Computed values

LiMgVO4 (Cmcm, No. 63)
functional: r2SCAN+U
E_form: -2.67 eV atom⁻¹